Task: estimate the transition-state theory on r2SCAN+rVV10 result for the reaction O-H* + HfCp(OMe)3 → O-Hf(C5H5)(OMe)2* + MeOH (HfCp(OMe)3 = (cyclopentadienyl)trimethoxohafnium) at a full inhibitor layer of (dimethylamino)trimethylsilane (bound by SiMe3(NMe2) + H* → SiC3H9* + C2H7N; 2.5 per nm²), less one molecule per cell, on amorphous HfO2 with 6.7 OH/nm² (1.19 nm² cell, gas at 10 Pa) (remark: not checked against measurements; one patch of a glass that a learned potential made; with estimated vibrations).
Answer: log10 of the net turnover frequency in s⁻¹ at 150 °C, neglecting competing reactions 0.2, log10 of the net turnover frequency in s⁻¹ at 250 °C, neglecting competing reactions -0.2 and log10 of the net turnover frequency in s⁻¹ at 350 °C, neglecting competing reactions -0.8

Task: estimate the transition-state theory on r2SCAN+rVV10 result for the reaction [C11H26NSi]* + Hf(NMe2)4 → NMe2* + [C11H26NSi]Hf(NMe2)3* (Hf(NMe2)4 = tetrakis(dimethylamido)hafnium) at a full inhibitor layer of (dimethylamino)dimethyl(octyl)silane (bound by SiMe2(nOct)(NMe2) → SiC11H26N* + CH3*; 1.3 per nm²) on clean (110) facet of W (1.48 nm² cell, gas at 10 Pa) (remark: not checked against measurements; from a constrained structure, not a true saddle; the final products' energy is unknown; with estimated vibrations).
Answer: log10 of the net turnover frequency in s⁻¹ at 150 °C, neglecting competing reactions -28.8, log10 of the net turnover frequency in s⁻¹ at 250 °C, neglecting competing reactions -24.6 and log10 of the net turnover frequency in s⁻¹ at 350 °C, neglecting competing reactions -21.7

Q: What does transition-state theory on r2SCAN+rVV10 give for the reaction O-H* + Ru(PhEt)(Et-chd) → O-Ru(Et-chd)(PhEt·H)* (Ru(PhEt)(Et-chd) = (1-ethyl-1,4-cyclohexadiene)(ethylbenzene)ruthenium) on TiN(111), with a full layer of O in the places of the next N, and H on one O in three (0.93 nm² cell, gas at 10 Pa) (remark: this method missed its lab check on sticking probabilities; a higher saddle may lie on the way; a structure isn't fully relaxed; crowded by its periodic images; the path runs on past a lower product; the product can fall back, so it assumes a further step that takes 1 s; with estimated vibrations)?
A: The log10 of the net turnover frequency in s⁻¹ at 150 °C, neglecting competing reactions is -16.0, the log10 of the net turnover frequency in s⁻¹ at 250 °C, neglecting competing reactions is -15.4, the log10 of the net turnover frequency in s⁻¹ at 350 °C, neglecting competing reactions is -15.7 and the log10 of the net turnover frequency in s⁻¹ at 450 °C, neglecting competing reactions is -15.9.

Q: What does transition-state theory on optB88-vdW//r2SCAN+rVV10 give for the reaction OH* + Si(nBu)(OH)3 → C4H11O3Si* + H2O (Si(nBu)(OH)3 = butyltrihydroxysilane) on methylated amorphous SiO2 with 2.8 Si-CH3/nm² and 1.4 OH/nm² (model of SiOCH) (1.45 nm² cell, gas at 10 Pa) (remark: r2SCAN+rVV10 missed its lab check on sticking probabilities; one patch of a glass that a learned potential made; the slab may have a lower form)?
A: The log10 of the net turnover frequency in s⁻¹ at 150 °C, neglecting competing reactions is -6.4, the log10 of the net turnover frequency in s⁻¹ at 250 °C, neglecting competing reactions is -5.8, the log10 of the net turnover frequency in s⁻¹ at 350 °C, neglecting competing reactions is -5.5 and the log10 of the net turnover frequency in s⁻¹ at 450 °C, neglecting competing reactions is -5.2.

Task: estimate the transition-state theory on r2SCAN+rVV10 result for the reaction RuO4 → RuO3* + O* at a full inhibitor layer of butyltrihydroxysilane (bound by Si(nBu)(OH)3 → SiC4H11O3* + ½ H2; 5.4 per nm²), less one molecule per cell, on clean (111) facet of Cu (1.48 nm² cell, gas at 10 Pa) (remark: not checked against measurements; from a constrained structure, not a true saddle; the inhibitors move aside, over an unknown barrier; the rate leaves out the wait in a deeper state, so may be far too fast; the reference layer relaxed to a lower form; the top may be a constrained point on the way into the layer; with estimated vibrations).
Answer: log10 of the net turnover frequency in s⁻¹ at 150 °C, neglecting competing reactions 4.3, log10 of the net turnover frequency in s⁻¹ at 250 °C, neglecting competing reactions 4.2 and log10 of the net turnover frequency in s⁻¹ at 350 °C, neglecting competing reactions 3.9